Calculated properties

α-cristobalite SiO2(101) slab with 4.9 single Si–OH groups per square nanometer of surface, reaction O-Ta(NMe2)4* → O-Ta(NMe2)2(NMeCH2)* + HNMe2 (hydrogen transfer between ligands; following O-H* + Ta(NMe2)5 → O-Ta(NMe2)4* + HNMe2; the grafted Ta is bonded to one O of the surface), lateral cell size 1.63 nm²
functional: HSE06-D3(BJ)//r2SCAN+rVV10 with a ωB97M-V cluster correction
remark: not checked against measurements; a lower path may exist
activation energy: 1.64 eV
ΔE‡_rev (adsorbed products → TS): 0.96 eV

Ge(100)-(2×1), with one SH and one H on each dimer, and every SH on the same side of the row, etch step (*Ge)2(*GeH)Ge(SH) + HF(g) + H2O(g) → (*Ge)2GeF(SH) + *GeH2 + H2O(g) (HF breaking the Ge-Ge dimer bond, with H2O as the proton's relay), at a site where one Ge atom starts bonded to S at 2.26, Ge at 2.45, Ge at 2.46, Ge at 2.50 Å, 1.28 nm² cell
functional: ωB97M-V//r2SCAN+rVV10
remark: r2SCAN+rVV10 missed its lab check on barriers
activation energy Ea, referenced to the adsorbed state: 1.75 eV
transition-state energy vs. reactants at infinite separation: 0.69 eV
barrier for the reverse step, starting from the adsorbed products: 1.52 eV

H-saturated Si(100)-2×1 (two H per dimer, one on each Si), reaction Si-H* + AlEt3 → Si-Et* + AlHEt2 (ligand's swap with surface hydrogen), lateral cell size 1.18 nm²
functional: HSE06-D3(BJ)//r2SCAN+rVV10 with a ωB97M-V cluster correction
remark: not checked against measurements
forward barrier from the adsorbed state: 1.06 eV
relative energy of the TS (separated reactants = 0): 0.32 eV
ΔE‡_rev (adsorbed products → TS): 1.10 eV
overall energy barrier including desorption (largest rise from any state to a subsequent one): 1.06 eV

β-Si3N4(0001) with respective NH2 and NH surface densities of 6.0 and 6.0 nm⁻², reaction N-H* + BMe3 → N-BMe2* + CH4 (first ligand exchange), lateral cell size 1.50 nm²
functional: r2SCAN+rVV10
remark: this method missed its lab check on barriers
forward barrier from the adsorbed state: 1.51 eV
relative energy of the TS (separated reactants = 0): 0.66 eV
ΔE‡_rev (adsorbed products → TS): 2.19 eV
overall energy barrier including desorption (largest rise from any state to a subsequent one): 1.51 eV